DFT results

We ran r2SCAN on a single germanium vacancy near the boundary between SiO$_2$ and (110) Si$_{0.75}$Ge$_{0.25}$ pseudomorphically strained to silicon (6.8 Å into the Si0.75Ge0.25 from interface 1, at a site bonded to 1 Ge + 3 Si) (remark: one site in one model; shallow levels aren't counted; a nearby site is lower; a lower state of another sort isn't counted) and found that its stable charge with the Fermi level at the VBM of Si0.75Ge0.25 is 0.00 e and its stable charge with the Fermi level at the CBM of Si0.75Ge0.25 is -2 e.